[GGA-PBEsol] monoclinic ZrO2 (P21/c), +1.5% uniaxial strain along [010]: m_e* = 1.25 m0